DFT results

compound; system; functional; remark; interatomic distance between bonded Cl and Hf atoms [angstrom]; z coordinate relative to the highest non-hydrogen atom of the slab without adsorbate [angstrom]
(0001) face of beta-Si3N4 bearing 6.0 NH2 and 6.0 NH species per square nanometre; "Cl atom (in Cl3Hf; bonded to Hf) of the adsorbed product of the step N-H* + HfCl4 → N-HfCl3* + HCl, θ = 0.67 nm⁻²"; r²SCAN+rVV10; the product may have lower forms; 2.44; 1.6
α-cristobalite SiO2(101) with 4.9 Q³ silanols/nm²; "Cl atom (in CH4Cl2HfN; bonded to Hf; one of 2 alike) of the adsorbed product of the step O-HfCl3* + MeNH2 → O-HfCl2(NHMe)* + HCl (earlier: HfCl4 binds at O-H and loses Cl as HCl), θ = 0.61 nm⁻²"; r²SCAN+rVV10; the product may have lower forms; 2.34; 2.8